With DFT-r2SCAN, we obtain for tetragonal Ba5AuZn4 (P4/mmm, No. 123) a compression modulus of 25 GPa.